With r2SCAN+D3(BJ), we obtain for WIr2 (space group C2/m) a computed band gap of 0.00 eV.
With r2SCAN, we obtain for As1 P1 Rb2 Zn2 (space group P-6m2) ((1,1) superlattice) a formation energy of -0.57 eV/atom.